Calculated properties

Q: What does TASK give for substitutional carbon (C_O) with additional hydrogen near the a-SiO2/a-InGaZnO4 heterointerface (d_int = 4.0 Å (in a-InGaZnO4, from interface #1)) (remark: one site in one model; one charge is only metastable; the passivant doesn't stay bonded at the defect; includes a wider rearrangement of the stack; an unsure charge correction; its depth differs with its charge; the same calculation in HSE06 missed its lab check)?
A: The (+5/+4) charge transition level above the VBM of amorphous InGaZnO4 is 4.76 eV.